First-principles data

[r²SCAN+rVV10] pristine monoclinic ZrO2(-111), reaction Zr(CH3COO)2* + CH3COOH(g) → Zr(CH3COO)3* + H* (on O) at a top Zr atom (originally bonded to 6 O), surface area of 1.33 nm² per cell (remark: not checked against measurements; a state may be metastable): ligand-uptake reaction energy = -1.95 eV